Computed values

cubic YAgSn in F-43m, no. 216; DFT-r2SCAN; ρ: 6.93 g/cm3; energy relative to competing phases: 47 meV atom⁻¹; E$_{coh}$: 4.04 eV/atom; DOS at E$_{F}$: 0.12 per eV per atom
ScB3C3 in R-3c; DFT-r2SCAN; ρ: 2.62 g/cm3; energy relative to competing phases: 94 meV atom⁻¹; E$_{coh}$: 6.80 eV/atom; DOS at E$_{F}$: 0.09 per eV per atom
orthorhombic K$_{2}$Au$_{2}$TiTe$_{4}$ in C222, no. 21; r2SCAN+rVV10; ρ: 6.13 g/cm3; energy relative to competing phases: -2 meV atom⁻¹; E$_{coh}$: 3.48 eV/atom
CdP8N14 in Cmce; r2SCAN+rVV10; ρ: 3.69 g/cm3; energy relative to competing phases: -47 meV atom⁻¹; E$_{coh}$: 4.74 eV/atom